When VPt3 (space group Pmmn) is calculated with r2SCAN+rVV10, the density of electronic states g(E) within roughly 0.2 eV on either side of the Fermi level is 0.824 states/eV per atom and the energy difference ΔE with respect to the Pm-3m phase is 28.41 meV/atom. We ran PBEsol on Hf3Co2Cu2 (space group I4/mmm) (at 3 GPa) (remark: doubtful: two programs disagree under PBEsol) and found that its largest local magnetic moment (spin contribution) is 0.456 μB. When YHI2 (space group No. 194) is calculated with r2SCAN-L, the harmonic average of the effective mass of holes over crystal directions is 1.690 m₀. When Ca2NiGa3Al4 (space group No. 115) is calculated with r²SCAN, the average volume per atom is 18.9 A^3/atom. We ran HSE06+D3(BJ) on C2H7ClN4O5 (space group No. 14) (under an applied pressure of 6 GPa) and found that its lowest zone-centre optic mode frequency (negative when imaginary) is 73.04 cm^-1. When CuInSbS4 (space group No. 74) is calculated with r²SCAN, the density of electronic states g(E) within roughly 0.4 eV on either side of the Fermi level is 0.283 states/eV per atom, the G_Hill is 30.30 GPa, the E_Hill is 80.19 GPa, the Poisson's ratio (Hill) is 0.323, the polycrystalline longitudinal sound velocity is 4.929 km s⁻¹ and the isotropic aggregate V_S is 2.519 km s⁻¹. When Ti2Ni2In (space group No. 127) is calculated with r²SCAN, the formation energy from the elements is -0.44 eV atom⁻¹. When double perovskite LiLa2RuO6 is calculated with HSE06, the calculated electronic band gap is 2.27 eV. We ran MACE-MPA-0 (machine-learned potential) on ZnMnPd6 (space group No. 123) and found that its bulk elastic modulus is 138 GPa. When caesium lead iodide (space group No. 63) is calculated with HSE06, the lattice constant a is 4.790 Å, the lattice constant b is 16.20 Å, the c-axis length is 12.30 Å, the ρ_calc is 5.014 g/cm^3 and the mean nearest-neighbour (NN) spacing is 3.370 Å. We ran rev-vdW-DF2 on NbSn2S2Se4 (space group No. 156) (+2.4% equibiaxial strain in (0001)) and found that its density of electronic states g(E) within roughly 0.2 eV on either side of the Fermi level is 0.429 states/eV per atom and its mean biaxial stress (tension positive) is 3.053 GPa. We ran AM05 on Ti5Pt4NiGe5 (space group No. 160) (remark: doubtful: it includes the strain energy of another functional's geometry) and found that its formation energy from the elements is -0.79 eV atom⁻¹. We ran PET-OMat-S (machine-learned potential) on FeNiLi2 (space group P4mm) and found that its bulk elastic modulus is 42 GPa. We ran MACE-MPA-0 (machine-learned potential) on MnNi2Mg3 (space group No. 123) (remark: not the ground state) and found that its stiffness matrix element C44 is 63.22 GPa, its highest zone-center phonon frequency of the computed cell is 256.6 cm^-1, its Poisson's ratio (Hill) is 0.292, its polycrystalline longitudinal sound velocity is 5.040 km s⁻¹, its isotropic aggregate V_S is 2.730 km s⁻¹ and its Debye temperature derived from elastic moduli is 365.1 K. We ran LDA on Cu4S3 (space group No. 141) and found that its density of electronic states g(E) within roughly 0.4 eV on either side of the Fermi level is 0.404 states/eV per atom. We ran r²SCAN on CoGaGe (space group No. 62) (-2.25% equibiaxial strain in (001)) and found that its average volume per atom is 14.0 A^3/atom.